Calculated properties

PBE predicts that WRh3 (P63/mmc) (-1% biaxial strain in the (0001) plane) has a theoretical VBM–CBM gap of 0.00 eV.
In the lab, GaP (zincblende, F-43m) shows a band gap of 2.25 eV (300 K). PBE+SOC predicts that GaP (R-3m) has a theoretical VBM–CBM gap of 0.84 eV.